[PBEsol] GdScGe [I4/mmm]: current polarization (j_maj − j_min)/(j_maj + j_min) = -4 %